Computed values

Formula & Symmetry & Theory & Formation enthalpy [eV per atom] & measured \\
\hline
NiPt3Sn & Pnma, no. 62 & DFT (r2SCAN) & -0.29 & - \\
LaPdHg & P-62m, no. 189 & DFT (r2SCAN) & -0.79 & - \\
Sr2AcBiO6 & P21/c, no. 14 & DFT (r2SCAN) & -2.56 & - \\
Ca3Bi2 & R-3c, no. 167 & r2SCAN+rVV10 & -0.95 & Ca3Bi2 (phase not stated): formation enthalpy -126 kcal/mol (298 K) \\